First-principles data

With the study of a defect (r2SCAN+rVV10, against HSE06's band edges), we obtain for a phosphorus-for-sulfur substitution in Rb$_{2}$S (space group Pnma, #62) a defect formation energy at mid-gap under the most favorable growth conditions of 0.84 eV.